{"formula": "ordered In₁.₇₅Al₀.₂₅O₃", "sg": "P2₁/c, monoclinic", "case": "no spin", "xc": "r²SCAN", "volume [Å³/atom]": 12.6}